DFT results

Formula & Space group & Theory & Occupied Te 5p band centre relative to EF [eV] \\
\hline
InTe & P63/mmc & r2SCAN+rVV10 & -3.22 \\